Computed values

When gaseous CoCl2(PH3) (name: dichloro(phosphine)cobalt) is calculated with ωB97X-D3(BJ), the r(Co-Cl) (center to ligand) is 2.147 Å, the cobalt–phosphorus distance is 2.403 Å, the Cl–Co–Cl valence angle is 155 °, the minimum bond angle θ(Cl–Co–P) is 99 ° and the widest Cl–Co–P angle is 106 °.

When gaseous CoCl2⁻ (triplet, anion of: cobalt dichloride) is calculated with ωB97X-D3(BJ), the r(Co-Cl) (center to ligand) is 2.179 Å and the Cl–Co–Cl valence angle is 180 °.